## Ga$_2$AlCo$_9$ (space group Immm, orthorhombic)
PBEsol results
energy of mixing ΔE$_{mix}$ (reference states: Co$_3$Al and Co$_3$Ga, both in space group Fm$\bar{3}$m): -1.171 meV/atom
Poisson's ratio (Hill): 0.354
polycrystalline longitudinal sound velocity: 5.838 km/s
transverse acoustic velocity v$_T$ in polycrystalline form: 2.776 km/s
Debye characteristic temperature from elastic data: 417.7 K